DFT results

When interstitial C in alpha-Al2O3 in R-3c (charge +4, no free-carrier scattering, 1e20 defects/cm³, 300 K, relaxation-time approximation) is calculated with HSE06 (partly with r²SCAN force constants) + T-matrix and Boltzmann transport (remark: the same calculation in r2SCAN missed its lab check on dopants that give free carriers; the defect's scattering is probably a little low), the phonon frequency f_50 at 50% of the accumulated κ_ph is 3.9 THz and the MFP below which phonons contribute 50% of the lattice thermal conductivity is 75 nm. We ran HSE06 (partly with r²SCAN force constants) + T-matrix and Boltzmann transport on Be incorporated on the C sublattice in 3C-SiC in No. 216 (BTE-RTA, T = 300 K, n_def = 1 × 10^20 cm^-3, charge q = +4, Be relaxed into a vacancy–Be_i-like complex, phonon–electron scattering omitted) (remark: the same calculation in r2SCAN missed its lab check on dopants that give free carriers; the defect's scattering is probably a little low; may not be converged in the phonon mesh; from a small supercell, whose images affect the defect strongly) and found that its phonon frequency f_50 at 50% of the accumulated κ_ph is 2.1 THz and its MFP below which phonons contribute 50% of the lattice thermal conductivity is 2700 nm. When P incorporated on the In sublattice in zinc-blende InAs (q = +2, defect density 1×10²⁰ cm⁻³, RTA at 300 K, without phonon-carrier scattering) is calculated with HSE06 (partly with r²SCAN force constants) + T-matrix and Boltzmann transport (remark: the same calculation in r2SCAN missed its lab check on dopants that give free carriers; the defect's scattering is probably a little low), the phonon frequency f_50 at 50% of the accumulated κ_ph is 0.98 THz and the MFP below which phonons contribute 50% of the lattice thermal conductivity is 500 nm. When Ga incorporated on the In sublattice in zinc-blende InP in No. 216 (uncharged defects at 1E20/cm3, 300 K, relaxation-time approx.) is calculated with PBEsol (partly with r²SCAN force constants) + T-matrix and Boltzmann transport (remark: the same calculation in r2SCAN missed its lab check), the phonon frequency f_50 at 50% of the accumulated κ_ph is 1.3 THz and the MFP below which phonons contribute 50% of the lattice thermal conductivity is 530 nm. When a vacancy on Ga's site in β-Ga₂O₃ in No. 12 (Ga(oct) site, q = -3, N_def = 1×10²⁶ m⁻³, 300 K, relaxation-time approx., no scattering by free electrons or holes) is calculated with HSE06 (partly with r²SCAN force constants) + T-matrix and Boltzmann transport (remark: the same calculation in r2SCAN missed its lab check on dopants that give free carriers; the defect's scattering is probably a little low; a lower structure may have been missed; this charge state may not be the stable one), the phonon frequency f_50 at 50% of the accumulated κ_ph is 1.9 THz and the MFP below which phonons contribute 50% of the lattice thermal conductivity is 70 nm. When Ir on C's site in C in Fd-3m (charge +1, no free-carrier scattering, 1e20 defects/cm³, 300 K, relaxation-time approximation) is calculated with PBEsol (partly with r²SCAN force constants) + T-matrix and Boltzmann transport (remark: the same calculation in r2SCAN missed its lab check on dopants that give free carriers; from a small supercell, whose images affect the defect strongly), the phonon frequency f_50 at 50% of the accumulated κ_ph is 14 THz and the MFP below which phonons contribute 50% of the lattice thermal conductivity is 140 nm. When Ge incorporated on the Al sublattice in zinc-blende AlAs (q = +1, defect density 1×10²⁰ cm⁻³, RTA at 300 K, without phonon-carrier scattering) is calculated with PBEsol (partly with r²SCAN force constants) + T-matrix and Boltzmann transport (remark: the same calculation in r2SCAN missed its lab check on dopants that give free carriers; the defect's scattering is probably a little low), the phonon frequency f_50 at 50% of the accumulated κ_ph is 1.7 THz and the MFP below which phonons contribute 50% of the lattice thermal conductivity is 310 nm. We ran HSE06 (partly with r²SCAN force constants) + T-matrix and Boltzmann transport on interstitial W in zinc-blende GaAs in F-43m (neutral, 1e20 defects/cm³, 300 K, relaxation-time approximation) (remark: the same calculation in r2SCAN missed its lab check; from a small supercell, whose images affect the defect strongly) and found that its phonon frequency f_50 at 50% of the accumulated κ_ph is 1.2 THz and its MFP below which phonons contribute 50% of the lattice thermal conductivity is 240 nm. We ran r²SCAN + T-matrix and Boltzmann transport on Zn incorporated on the Al sublattice in zinc-blende AlP (q = -1, defect density 1×10²⁰ cm⁻³, RTA at 300 K, without phonon-carrier scattering) (remark: this method missed its lab check on dopants that give free carriers; the defect's scattering is probably a little low) and found that its phonon frequency f_50 at 50% of the accumulated κ_ph is 2.4 THz and its MFP below which phonons contribute 50% of the lattice thermal conductivity is 140 nm. When interstitial B in wurtzite AlN in P63mc (charge +3, no free-carrier scattering, 1e20 defects/cm³, 300 K, relaxation-time approximation) is calculated with HSE06 (partly with r²SCAN force constants) + T-matrix and Boltzmann transport (remark: the same calculation in r2SCAN missed its lab check on dopants that give free carriers; the defect's scattering is probably a little low; from a small supercell, whose images affect the defect strongly), the phonon frequency f_50 at 50% of the accumulated κ_ph is 2.8 THz and the MFP below which phonons contribute 50% of the lattice thermal conductivity is 840 nm. When Fe incorporated on the In sublattice in ZnInGaO₄ (zinc indium gallium oxide) in No. 160 (ordered model, charge state 0, 5 unpaired spins, defect density 1e20 cm^-3, relaxation time approximation at 300 K) is calculated with r²SCAN + T-matrix and Boltzmann transport (remark: this method missed its lab check; leaves out scattering by the defect's spin or reorientation; the real, disordered material conducts heat much less well), the phonon frequency f_50 at 50% of the accumulated κ_ph is 1.7 THz and the MFP below which phonons contribute 50% of the lattice thermal conductivity is 190 nm. We ran r²SCAN + T-matrix and Boltzmann transport on interstitial Na in diamond cubic Si in No. 227 (q = +1, defect density 1×10²⁰ cm⁻³, RTA at 300 K, without phonon-carrier scattering) (remark: this method missed its lab check on dopants that give free carriers) and found that its phonon frequency f_50 at 50% of the accumulated κ_ph is 1.9 THz and its MFP below which phonons contribute 50% of the lattice thermal conductivity is 1100 nm. When Na on In's site in bixbyite In2O3 in Ia-3 (C2-symmetric In site, neutral, 1e20 defects/cm³, 300 K, relaxation-time approximation) is calculated with HSE06 (partly with r²SCAN force constants) + T-matrix and Boltzmann transport (remark: the same calculation in r2SCAN missed its lab check), the phonon frequency f_50 at 50% of the accumulated κ_ph is 1.3 THz and the MFP below which phonons contribute 50% of the lattice thermal conductivity is 130 nm. When P incorporated on the N sublattice in wurtzite GaN in No. 186 (uncharged defects at 1E20/cm3, 300 K, relaxation-time approx.) is calculated with HSE06 (partly with r²SCAN force constants) + T-matrix and Boltzmann transport (remark: the same calculation in r2SCAN missed its lab check), the phonon frequency f_50 at 50% of the accumulated κ_ph is 2.4 THz and the MFP below which phonons contribute 50% of the lattice thermal conductivity is 750 nm.